Simulation summary

1. HgFr2F2Cl2 in No. 139, (001) face, 8.0 Å film: r2SCAN meta-GGA ionisation energy 5.85 eV
2. IrRu in No. 164: r2SCAN meta-GGA DOS within ~0.2 eV of E_F 0.846 states/eV per atom, average electron speed at the Fermi level 5.378 10⁵ m/s
3. Pd5YCaSi2 in No. 123, Sc_Y defect, 1 in 4: r2SCAN+SOC DOS within ~0.4 eV of E_F 0.446 states/eV per atom
4. PbSi5Ge6 in No. 156, neutral Pb_Si defect (site 4 of 5), 36-atom cell: AM05 DOS within ~0.4 eV of E_F 0.171 states/eV per atom
5. In2SrBa2As4 in No. 12, (010) face, 4.3 Å film: DFT-LDA ionisation energy 2.53 eV
6. Ga7N2P2As3 in No. 1: r2SCAN meta-GGA calculated widest DOS gap near the Fermi level E_F 0.676 eV, calculated E_gap (HOMO-LUMO) 0.676 eV
7. WNb2TaS8 in No. 25: GFN1-xTB (tight binding) volume 16.7 A^3/atom
8. Co2CuAl3 in P4/mmm, (110) surface, 8.0 Å film: DFT (PBEsol) E_vac − E_F 4.84 eV
9. Al5AsSe4 in No. 71: r2SCAN meta-GGA volume 19.6 A^3/atom
10. ZnPt2SrGe, (100)-cut slab, about 9 Å thick (on the ordered crystal's own axes): WC (remark: doubtful) DOS within ~0.2 eV of E_F 0.437 states/eV per atom
11. AlGaPt2Sr in No. 119: DFT (PBEsol) wavenumber of the lowest-lying optical phonon at the Brillouin zone centre (negative if imaginary) 93.14 cm⁻¹
12. Zn3Cd5Se8 in No. 156, neutral Va_Se defect (site 4 of 8), 48-atom cell: DFT (PBEsol) calculated widest DOS gap near the Fermi level E_F 0.742 eV, calculated E_gap (HOMO-LUMO) 0.742 eV
13. PdNF in No. 2, Cl_F defect, 1 in 12: r2SCAN meta-GGA (remark: doubtful: it relaxed to a cell whose proportions differ from the given one's by over 8%) substitution energy E_sub 1.42 eV
14. WTa3C3 in No. 160: DFT (PBEsol) DOS within ~0.4 eV of E_F 0.398 states/eV per atom
15. AuPd3 in No. 139, (100) face, 9.8 Å film: MACE-MPA-0 (machine-learned potential) E_surf 1.43 J/m^2
16. FeLa2LiO6 in No. 148, S_O defect, 16.7% S: PBEsol+DMFT (remark: not the ground state) largest lasting magnetic moment of any d shell in the paramagnetic regime 3.088 μB, largest instantaneous d-electron local moment 3.327 μB
17. SnPd5Se2, Mn_Pd defect (10-fold site) in a sheet, 1 in 20: r2SCAN+rVV10 (remark: doubtful) E_vac − E_F 4.99 eV
18. Hf2TaS4Se2 in P-1: r2SCAN meta-GGA DOS within ~0.4 eV of E_F 0.289 states/eV per atom
19. BaSr3SnS5 in Cm: DFT (PBEsol) (remark: doubtful) m_h* (harmonic average over directions) 0.384 m_0
20. Cu7Pt5 in No. 156, Ga_Pt defect (site 2 of 5), 20% Ga: DFT-LDA DOS within ~0.4 eV of E_F 0.477 states/eV per atom
21. LuNa3Cl6 in No. 148: r2SCAN meta-GGA m_h* (harmonic average over directions) 1.177 m_0
22. Pb2Mg2Cs4AsP3 in No. 42: DFT (PBEsol) volume 32.0 A^3/atom
23. Al2CoTeO8 in No. 65, (010) face, 9.5 Å film: DFT (PBEsol) net spin moment 0.08 μB/atom
24. Al3AuY3Si2 in No. 189, (10-10) face, 12.0 Å film: HSE06 hybrid DFT (remark: doubtful: it includes the strain energy of another functional's geometry) E_surf 1.11 J/m^2